At the r2SCAN+SOC level, LaPSc in I4/mmm (remark: doubtful: it includes the strain energy of another functional's geometry) shows a formation energy per atom of -1.19 eV/atom.
According to HSE, CrTi₂Zn in P4/mmm (remark: doubtful: it includes the strain energy of another functional's geometry) has a formation energy per atom of 0.11 eV/atom.
According to rev-vdW-DF2, titanium monoselenide (TiSe) in Pnma (remark: doubtful: it includes the strain energy of another functional's geometry) has a formation energy per atom of -1.17 eV/atom. As measured, TiSe (phase not stated) has a formation enthalpy of -222 kJ/mol (298.15 K, provisional value, uncertainty 42 kJ/mol, phase homogeneity range uncertain, calorimetry).
According to SCAN, titanium orthosilicate (TiSiO₄) in I4₁md (remark: doubtful: it includes the strain energy of another functional's geometry) has a formation energy per atom of -3.10 eV/atom.